DFT results

## Mo3Fe3Sn2 in Amm2
DFT (PBEsol) results
volume: 15.2 Å³ per atom